Simulation summary

Within EAM (force field), the Pt2Fe(101) surface (No. 139) (13.2 Å film) is found to have a surface energy γ of 2.93 J/m^2.